DFT results

crystal & space group & case & method & remark & result & measured \\
\hline
SrCa$_3$Y$_2$Hf$_8$Cu$_3$Te$_6$ & I4/mmm & - & r2SCAN & - & atomic volume 25.6 Å³ per atom & - \\
α'-Sr2SiO4 & Pnma & - & r2SCAN & - & calculated density 4.56 g/cm3; E$_{hull}$ (compound itself excluded from the hull) 6 meV per atom; cohesive energy E$_c$ 6.09 eV per atom & density = 4.506 g/cm³ (orthorhombic) \\
HfFe$_2$Co$_3$ & P$\bar{3}$m1 & - & r2SCAN & - & bulk elastic modulus 176 GPa & - \\
WMoO$_6$ & P2$_1$/m & - & r²SCAN+U+rVV10 & - & formation energy -1.98 eV per atom & - \\
CoPdPt$_2$ (0001) surface & R$\bar{3}$m & - & RPBE & - & RPBE E$_{ads}$(O$_2$, molecular) -0.18 eV & - \\
Sc3MgCu4 & Im-3m & (111) surface & r2SCAN & - & surface formation energy 1.45 J/m2 & - \\
Si$_{11}$C$_{13}$ & P6$_3$cm & - & a calculation of effective masses (r²SCAN on HSE06's structure, without spin-orbit coupling) & - & magnitude of the exchange splitting of the conduction band edge 0.00 eV; vertical energy gap from the conduction band edge to the next band up 0.26 eV; minimum splitting between the top two valence bands near the VBM 0.00 eV; smallest principal effective mass of holes 1.07 m_0; m$_h$* along the heaviest direction 1.39 m_0; absolute VBM offset between spin channels 0.00 eV & - \\
TaNb2N3 & P-6m2 & - & r2SCAN & - & calculated density 10.44 g/cm3; cohesive energy E$_c$ 7.20 eV per atom; Fermi-level density of states 0.05 per eV per atom & - \\
CaY$_5$RuIr$_3$Ge$_2$Si$_4$ (001) surface & Cm & - & r2SCAN & - & surface formation energy 1.11 J/m2 & - \\
Y$_2$Si$_2$O$_7$ & C2/c & - & r²SCAN+rVV10 & - & calculated band gap 4.58 eV & - \\
Nb$_3$Co$_2$Au$_3$ (001) surface & P4mm & - & r2SCAN & - & E$_{ad}$ (intact H$_2$O, r2SCAN) -0.27 eV & - \\
MnTi$_3$O$_8$ & C2/m & - & r²SCAN+U & - & area-averaged γ of the equilibrium crystal shape (ECS) 0.61 J/m2; relative area of the most exposed facet family in the Wulff construction 38 %; flatness of the crystal's equilibrium form 1.05; elongation of the Wulff shape 2.17; particle sphericity from the Wulff construction 0.81; formation energy ΔE$_f$ for a 5 nm crystallite -2.809 eV per atom & - \\
Sr$_8$Ti$_7$O$_{20}$(O$_2$)$_2$ & Aea2 & - & r²SCAN+U & - & formation energy -3.25 eV per atom & - \\
Tl2Ba3O4 & R-3m & - & r2SCAN & - & formation energy -2.06 eV per atom & - \\
Sr$_8$Pd & Fm$\bar{3}$m & - & PBEsol & - & formation energy -0.16 eV per atom & - \\
CsLi5Nb6O12 & P-3 & (0001) surface & r2SCAN & may be polar & surface formation energy 0.29 J/m2 & - \\
SrPd$_9$Hg$_2$ & I4/mmm & - & r2SCAN & - & atomic volume 16.9 Å³ per atom & - \\
NiPt$_2$Te$_2$ & R$\bar{3}$m & - & r2SCAN & - & shear modulus μ 40 GPa; E-modulus 110 GPa & - \\
KNbO$_2$ & P6$_3$/mmc & - & r²SCANh & - & atomic volume 12.5 Å³ per atom & - \\
TlDy4In3Se8 & R-3m & - & r²SCAN+rVV10 & - & shear modulus μ 26 GPa; E-modulus 66 GPa & - \\
As$_2$S$_5$ & Fdd2 & - & G0W0 from r²SCAN (with r²SCAN's spin-orbit coupling added) & - & calculated smallest direct gap from G0W0 with spin-orbit coupling 3.58 eV; calculated minimum direct gap minus fundamental gap from G0W0 with spin-orbit coupling 0.12 eV & - \\
MoB2O6 & P2221 & - & r2SCAN & - & calculated band gap 2.84 eV & - \\
Ba2NiF6 & P-3m1 & - & r²SCAN+U+rVV10 & the magnetic order is undecided & magnetization M 0.00 μB per atom & - \\
Cd$_2$HfO$_4$ & P4$_1$22 & - & r2SCAN & - & magnetization M 0.00 μB per atom & - \\